| formula | theory | remark | result |
|---|---|---|---|
| F-43m AlAs(110) on P-4m2 InGaP2(112) [zincblende (110)] | r2SCAN+rVV10 with HSE06 band edges | not checked against measurements | VBO (AlAs relative to InGaP2) -0.20 eV; CBO (AlAs relative to InGaP2) 0.00 eV |
| P63mc GaN(11-20) on F-43m BN(110) | r2SCAN+rVV10 with HSE06 band edges | - | VBO (GaN relative to BN) 0.74 eV; CBO (GaN relative to BN) -1.85 eV |
| AlInN2(010) [Pmc2_1] [wurtzite (10-10)] on top of 4H silicon carbide (11-20) | r2SCAN+rVV10 with HSE06 band edges | - | VBO (AlInN2 relative to SiC) -0.32 eV; CBO (AlInN2 relative to SiC) -0.95 eV |
| Pn-3m Ag2O(110) on Cmcm InBr(110) | r2SCAN+rVV10 with HSE06 band edges | - | VBO (Ag2O relative to InBr) -0.72 eV; CBO (Ag2O relative to InBr) -1.00 eV |